Calculated properties

molybdenum(VI) oxide (MoO$_{3}$) [Pm$\bar{3}$m, cubic] / DFT (PBE) / min. optical phonon freq. at Γ (imag. as negative): -388.3 cm^-1
WTiSeTe3 [P3m1], at 3 GPa / rev-vdW-DF2 / min. optical phonon freq. at Γ (imag. as negative): 29.65 cm^-1
Ba$_{2}$TiSnO$_{6}$ [P4/mmm, tetragonal] / DFT (PBE) / min. optical phonon freq. at Γ (imag. as negative): -283.4 cm^-1
hexagonal molybdenum phosphide, -2.4% strain along [0001], no Poisson relaxation / SevenNet-0 (machine-learned potential) / min. optical phonon freq. at Γ (imag. as negative): 297.6 cm^-1